r²SCAN ΔSCF on r²SCAN+rVV10 geometries gives a surface Zn atom (bonded to 3 O, and to C of the adsorbate; 0.3 Å above the adsorbate-free surface's top heavy atom) beside the adsorbed product of the step GaMe3 → GaMe2* + Me* on ZnO(10-10) (wurtzite, clean surface) (adsorbed at a surface density of 0.75 × 10¹⁴ per cm²) (remark: its lab check passed, but had no case like this; its calibration, in a metal, may not carry over; the product may have lower forms) a Zn 2p3/2 binding energy (referenced to the vacuum level of the adsorbate-free surface, calibrated to one measured line) of 1025.86 eV.

HSE06 ΔSCF on r²SCAN+rVV10 geometries gives a surface Zn atom (bonded to 2 S, and to 2 Cl of the adsorbate; 0.3 Å below the adsorbate-free surface's top heavy atom) beside reacted SiCl4 (split into Cl3Si (on S and Zn) and Cl (on Zn)) on bare zinc-blende ZnS(110) (adsorbed at a surface density of 0.82 × 10¹⁴ per cm²) (remark: its lab check passed, but had no case like this; its calibration, in a metal, may not carry over; other products may be lower) a Zn 2p3/2 binding energy (referenced to the vacuum level of the adsorbate-free surface, calibrated to one measured line) of 1027.87 eV.